Computed values

We ran BEEF-vdW on Nb10PbSi (#12) and found that its average DOS within approximately ±0.4 eV of the Fermi level is 0.923 states/eV per atom.
We ran MS-PBEl on ordered Ta0.75Nb0.25W1.5Mo0.5 (#71) and found that its average DOS within approximately ±0.4 eV of the Fermi level is 0.469 states/eV per atom.
When ordered Ba0.5Sr2.5MgAg2 (#139) is calculated with HSE06, the average DOS within approximately ±0.4 eV of the Fermi level is 0.720 states/eV per atom and the Ba3MgAg2–Sr3MgAg2 mixing energy (P4/mmm endmembers as reference) is 2.489 meV/atom.
We ran PBEsol on Pt2Ni4Al3Ge3 (I4/mmm) and found that its average DOS within approximately ±0.4 eV of the Fermi level is 0.394 states/eV per atom.
We ran r2SCAN+D3(BJ)-ATM on B2In5NSb6 (#160) and found that its average DOS within approximately ±0.4 eV of the Fermi level is 0.184 states/eV per atom.
When Ga4La2Lu3Zr (#21) is calculated with r2SCAN, the average DOS within approximately ±0.4 eV of the Fermi level is 0.856 states/eV per atom, the G_VRH is 36.14 GPa, the modulus of elasticity (Hill average) is 91.46 GPa, the maximum zone-centre vibrational frequency of the computational cell is 213.3 cm⁻¹, the LaLu2Ga2–LaZr2Ga2 mixing energy (I4/mmm endmembers as reference) is 21.39 meV/atom and the VRH Poisson's ratio is 0.265.
When A15 Nb3Pt (Pm-3n) is calculated with LDA, the average DOS within approximately ±0.4 eV of the Fermi level is 1.072 states/eV per atom.
We ran HSEsol+SOC on In2YZn (#12) and found that its average DOS within approximately ±0.4 eV of the Fermi level is 0.280 states/eV per atom.
We ran r2SCAN on HfN3VZr (#187) and found that its average DOS within approximately ±0.4 eV of the Fermi level is 0.520 states/eV per atom.
When PdTa5 (#65) is calculated with rVV10, the average DOS within approximately ±0.4 eV of the Fermi level is 0.914 states/eV per atom.
When SnSi13 (R3m) (on the lattice of GeSi13) is calculated with r2SCAN, the average DOS within approximately ±0.4 eV of the Fermi level is 0.068 states/eV per atom.
When AlC2Nb2Zr (#194) is calculated with BEEF-vdW, the average DOS within approximately ±0.4 eV of the Fermi level is 0.314 states/eV per atom.
When rock-salt HgO is calculated with PBEsol, the average DOS within approximately ±0.4 eV of the Fermi level is 0.365 states/eV per atom and the maximum zone-centre vibrational frequency of the computational cell is 308.1 cm⁻¹.
When Ag2InY3 (#123) is calculated with HSE06, the average DOS within approximately ±0.4 eV of the Fermi level is 0.556 states/eV per atom.
We ran HISS+SOC on ordered Ba0.5Ca0.5Mg (#12) and found that its average DOS within approximately ±0.4 eV of the Fermi level is 0.775 states/eV per atom.
When ordered LaPtSb0.25P0.75 (#44) (on the lattice of La4Pt4SbAs3) is calculated with HSE06, the average DOS within approximately ±0.4 eV of the Fermi level is 0.274 states/eV per atom.
We ran r2SCAN+rVV10 on Al8AuPt3 (#221) and found that its average DOS within approximately ±0.4 eV of the Fermi level is 0.352 states/eV per atom.
We ran r2SCAN on AgCo4CuNi6 (#139) and found that its average DOS within approximately ±0.4 eV of the Fermi level is 0.845 states/eV per atom, its spin polarization P close to the Fermi level is -68.69 %, its maximum zone-centre vibrational frequency of the computational cell is 279.6 cm⁻¹, its highest spin moment of any atom is 2.004 μ_B and its Co2Ni3Cu–Co2Ni3Ag mixing energy (P4/mmm endmembers as reference) is 5.994 meV/atom.
We ran LDA on HfZrPt2Ga4 (Amm2) and found that its average DOS within approximately ±0.4 eV of the Fermi level is 0.399 states/eV per atom.
We ran HSE06 on BaPtSi2Sn (#107) and found that its average DOS within approximately ±0.4 eV of the Fermi level is 0.287 states/eV per atom, its maximum zone-centre vibrational frequency of the computational cell is 298.2 cm⁻¹ and its BaPtSn3–BaPtSi3 mixing energy (I4mm endmembers as reference) is 48.82 meV/atom.
We ran WC on HfRh2Zn (#71) and found that its average DOS within approximately ±0.4 eV of the Fermi level is 0.269 states/eV per atom.
When AuLuPd2 (#12) is calculated with PBEsol, the average DOS within approximately ±0.4 eV of the Fermi level is 0.210 states/eV per atom and the maximum zone-centre vibrational frequency of the computational cell is 174.2 cm⁻¹.
We ran LDA on CoMoPtTa (#2) and found that its average DOS within approximately ±0.4 eV of the Fermi level is 0.767 states/eV per atom.
We ran LDA on CdPd5 (#10) and found that its average DOS within approximately ±0.4 eV of the Fermi level is 1.087 states/eV per atom.
When YRu2GeSi (Fmm2) is calculated with rev-vdW-DF2, the average DOS within approximately ±0.4 eV of the Fermi level is 0.524 states/eV per atom.
We ran optB88-vdW on Ba2Ca6La3Sr (#107) (remark: doubtful: it relaxed to a cell whose proportions differ from the given one's by over 8%) and found that its average DOS within approximately ±0.4 eV of the Fermi level is 1.417 states/eV per atom.
When As3CuGe2 (#9) (on the lattice of CuSn2As3) is calculated with LDA, the average DOS within approximately ±0.4 eV of the Fermi level is 0.193 states/eV per atom.
When AgLi3Pd2Y6 (#107) is calculated with LDA, the average DOS within approximately ±0.4 eV of the Fermi level is 0.941 states/eV per atom.
When AuCaCoGe2 (#22) is calculated with HSE12s, the average DOS within approximately ±0.4 eV of the Fermi level is 0.276 states/eV per atom, the spin polarization P close to the Fermi level is -2.02 % and the highest spin moment of any atom is 2.058 μ_B.
When Ga6HfLa3Sc2 (#65) is calculated with r2SCAN, the average DOS within approximately ±0.4 eV of the Fermi level is 0.601 states/eV per atom and the maximum zone-centre vibrational frequency of the computational cell is 228.4 cm⁻¹.
We ran HISS on CoSn2 (#140) and found that its average DOS within approximately ±0.4 eV of the Fermi level is 0.296 states/eV per atom.
When Ti2CN (P-3m1) is calculated with SCAN+rVV10, the average DOS within approximately ±0.4 eV of the Fermi level is 0.271 states/eV per atom.